At the r²SCAN on r²SCAN+rVV10 geometries level, a surface As atom (bonded to Ga and As, and to Cl of the adsorbate; 0.1 Å above the adsorbate-free surface's top heavy atom) beside reacted ClF3 (split into Cl (on As and In), F (on Ga), F (on In) and F (on Ga and In)) on bare (110) face of In0.5Ga0.5As (areal coverage of 0.69 per square nanometer) (remark: the alloy is an ordered stand-in; other products may be lower) shows an initial-state Bader charge of As (no core hole) of 0.22 e.